1T-ZrS2 (P-3m1) by PET-OMat-S+D3(BJ) (machine-learned potential) → modulus of rigidity (Hill average) 27.53 GPa, Hill Young's modulus E_H 67.56 GPa, C11 126.8 GPa, C12 28.78 GPa, C13 11.42 GPa, C33 52.85 GPa
WMo2Ru5 (Fmm2), neutral W vacancy, 32-atom cell by r2SCAN+SOC → electronic density of states near the Fermi level (within about 0.4 eV) 0.891 states/eV per atom
Co5Al6 (No. 12), point defect Pt_Co (14-fold site), 1 of 15 replaced by DFT (PBEsol) → energy of substitution -0.6 eV
WPt2 (010) (No. 71), 7.9 Å thick layer by EAM (force field) → surface formation energy 2.1 J/m²
Ti6PtGe2 (P-62m), neutral Pt-on-Ti antisite (6-fold site), 27-atom cell by optPBE-vdW → electronic density of states near the Fermi level (within about 0.4 eV) 0.985 states/eV per atom
calcium hexafluorotitanate (CaTiF6) (No. 225), (110) slab, 11.6 Å thick layer by BEEF-vdW → ionisation energy 9.1 eV
Cr2Rh3Pt4 (100) (No. 12), 8.1 Å thick layer by PBEsol+DMFT (remark: not the ground state) → maximum long-time d-shell magnetic moment in the paramagnetic phase 4.015 Bohr magnetons, largest instantaneous d-shell magnetic moment 4.161 Bohr magnetons
Rh5Si3 (010) (No. 55), 10.1 Å thick layer by DFT-LDA (remark: doubtful: it includes the strain energy of another functional's geometry) → surface formation energy 2.6 J/m²
ordered Hf0.5Ti1.5IrAl8 (No. 107) by PBEsol+D3(BJ)-ATM → formation energy per atom -0.5 eV/atom
TiCoSi (No. 129), point defect v_Ti⁰, supercell of 24 atoms by HSE06 hybrid DFT (remark: doubtful: the average over energy may be far from the value at the Fermi level itself, and can even change the other way) → electronic density of states near the Fermi level (within about 0.4 eV) 0.412 states/eV per atom
RuPdO4, (010) surface slab, film thickness ca. 10 Å, Miller indices {110} in the underlying tetragonal lattice, C substitution at the outermost O positions by DFT (PBEsol) → avg. NN distance r_NN 1.928 Å, out-of-plane distance between the outermost atoms 8.702 Å, distance from a substituted site to the nearest host atom in the film 1.834 Å
NiFe (100) (No. 129), 3.7 Å thick layer by r2SCAN meta-GGA → work function Φ 3.9 eV